First-principles data

crystal	method	height h of Mo above the top atoms of the bare surface [Å]	Mo offset from the lattice site [Å]	Mo–Al NN distance [Å]	Mo–Cu NN distance [Å]	QTAIM charge of Mo [e]	maximum host-atom displacement [Å]
substitutional Mo at the Cu site 3.5 Å below the Al-terminated θ-CuAl2(001) surface	rev-vdW-DF2	-3.17	0.30	2.53	2.70	-2.27	1.05